According to r2SCAN+rVV10, WTeO6 (space group P21/c) has a depth of the self-trapped hole's level of 1.68 eV and a hole self-trapping energy of 0.56 eV. According to r2SCAN+rVV10, CuAu2AsSe4 (space group I-4) has a formation energy of 0.01 eV per atom.